Computed values

We ran RPBE//r²SCAN+rVV10 on the removal of one surface atom as SiCl(g) on Si0.5Ge0.5(100), with OH on each dimer's Si and H on its Ge, on alternate sides of the row, after replacing 1.6 OH per nm² by Cl (1.23 nm² cell) (remark: not checked against measurements; an upper bound; one random arrangement of the alloy) and found that its removal energy (at the easiest site found, with any ligands taken from the surface) is 4.95 eV.
We ran r²SCAN+rVV10 on the removal of one surface atom as MoF6(g) on initially bare Mo(100), after adsorbing 7.6 F per nm² (0.79 nm² cell) (remark: not checked against measurements; an upper bound; r2SCAN+rVV10's magnetism here may be an artefact) and found that its removal energy (at the easiest site found, with any ligands taken from the surface) is 9.63 eV.
We ran HSE06//r²SCAN+rVV10 on the removal of one surface atom as GeO(g) on O-covered Ge(100) at 12.5 O atoms/nm², starting from the clean p(2×2) buckled-dimer surface (1.28 nm² slab cell) (remark: not checked against measurements; a rebuilt layer, which a real surface needn't reach; an upper bound) and found that its removal energy (at the easiest site found, with any ligands taken from the surface) is 2.49 eV.
We ran HSE06//r²SCAN+rVV10 on the removal of one surface atom as SiF2(g) on H-terminated Si(110) (one H per top Si atom) with 1.6 HF per nm² adsorbed (1.25 nm² slab cell) (remark: not checked against measurements; a rebuilt layer, which a real surface needn't reach; an upper bound) and found that its removal energy (at the easiest site found, with any ligands taken from the surface) is 1.33 eV.
We ran RPBE//r²SCAN+rVV10 on the removal of one surface atom as Ag(g) on bare Ag(111) surface (0.86 nm² slab cell) (remark: not checked against measurements; an upper bound) and found that its removal energy (at the easiest site found, with any ligands taken from the surface) is 2.57 eV.
We ran HSE06//r²SCAN+rVV10 on the removal of one surface atom as NH3(g) on AlN(10-10), with one NH2 on each top Al and one H on each top N, after adsorbing 1.1 HF per nm² (0.93 nm² slab cell) (remark: not checked against measurements; an upper bound) and found that its removal energy (at the easiest site found, with any ligands taken from the surface) is 0.19 eV.
We ran rev-vdW-DF2//r²SCAN+rVV10 on the removal of one surface atom as TiBr4(g) on initially bare TiN(100), after adsorbing 5.6 Br per nm² (0.71 nm² cell) (remark: not checked against measurements; an upper bound) and found that its removal energy (at the easiest site found, with any ligands taken from the surface) is 5.03 eV.
When the removal of one surface atom as ZrF4(g) on reconstructed fluorinated monoclinic ZrO2(-111) surface bearing F, after adsorption of 3.0 HF/nm² (1.33 nm² slab cell) is calculated with r²SCAN+rVV10 (remark: not checked against measurements; a rebuilt layer, which a real surface needn't reach; an upper bound), the removal energy (at the easiest site found, with any ligands taken from the surface) is 2.44 eV.
We ran RPBE//r²SCAN+rVV10 on the removal of one surface atom as AlCl(g) on Cl adsorbed on clean Al(100), coverage 3.1 nm⁻² (1.27 nm² slab cell) (remark: not checked against measurements; a rebuilt layer, which a real surface needn't reach; an upper bound) and found that its removal energy (at the easiest site found, with any ligands taken from the surface) is 1.48 eV.
When the removal of one surface atom as H2O(g) on amorphous HfO2 with 6.7 OH/nm² after adsorption of 3.3 HCl/nm² (1.20 nm² slab cell) is calculated with RPBE//r²SCAN+rVV10 (remark: not checked against measurements; a rebuilt layer, which a real surface needn't reach; an upper bound; one patch of a glass that a learned potential made), the removal energy (at the easiest site found, with any ligands taken from the surface) is 0.17 eV.
We ran HSE06//r²SCAN+rVV10 on the removal of one surface atom as SiCl4(g) on rearranged bare (0001) surface of β-Si3N4 after chlorine replaces 4.0 nitrogen atoms per square nanometer in a ratio of 3 Cl to one N (1.50 nm² slab cell) (remark: not checked against measurements; a rebuilt layer, which a real surface needn't reach; an upper bound) and found that its removal energy (at the easiest site found, with any ligands taken from the surface) is 1.98 eV.
When the removal of one surface atom as Cu(g) on initially bare Cu(111), after adsorbing 18.2 Cl per nm² (0.66 nm² cell) is calculated with r²SCAN+rVV10 (remark: not checked against measurements; a rebuilt layer, which a real surface needn't reach; an upper bound; r2SCAN+rVV10's magnetism here may be an artefact), the removal energy (at the easiest site found, with any ligands taken from the surface) is 3.98 eV.